DFT results

reactant complex of the gas-phase ligand exchange Nb((CH3)3CN)(N(CH3)2)3 + BH3 → NbH((CH3)3CN)(N(CH3)2)2 + BH2N(CH3)2, singlet by r2SCAN-D4//ωB97X-D3(BJ) (remark: not checked against measurements) -> ΔH_298 with respect to the isolated reactants -171.6 kJ/mol
Al3Ti in I4/mmm, Al–Ti vacancy pair, D022 structure by r2SCAN + transition-state theory with r2SCAN vibrations (remark: this method missed its lab check on diffusion in compounds; uses lower magnetic states in which it wasn't relaxed) -> base-10 logarithm of the point-defect diffusivity (cm²/s) at 300 °C for migration within the basal plane -14.4
clean Mo(110) surface, C atom (bonded to 3 H and Al, and to Mo of the surface; one of 3 alike) of intact adsorbed AlMe3, coverage 0.89 per nm² by RPBE ΔSCF on r2SCAN+rVV10 geometries (remark: its lab check passed, but had no case like this; at best metastable, as a reacted form is lower) -> BE(C 1s) relative to the Fermi edge with single-line experimental calibration 283.51 eV
reaction RhCl2(NH2)(g) + e⁻ → RhCl2(g) + NH2⁻(g) by PBE0-D3(BJ)//ωB97X-D3(BJ) (remark: not checked against measurements; a ground state's spin is unsure) -> 0 K thermochemical limit for the reaction 1.55 eV